Crystal & Space group & Method & Bulk modulus B [GPa] \\
\hline
TiTaNb$_2$ & F$\bar{4}$3m & BEEF-vdW & 161 \\
Ta$_3$Cu$_2$Al$_3$ & P3m1 & DFT (PBEsol) & 135 \\
VFe$_4$AlSi$_2$ & R$\bar{3}$m & DFT (PBEsol) & 257 \\
HfNiTi$_2$Si$_4$ & Pm & DFT (PBEsol) & 134 \\